DFT (LDA) gives AlIn2B3N6 (P31m) (remark: doubtful: the cell and its end members may not have kept one structure) an energy of mixing from AlBN2 and InBN2 in the P3m1 structure of 11.91 meV/atom.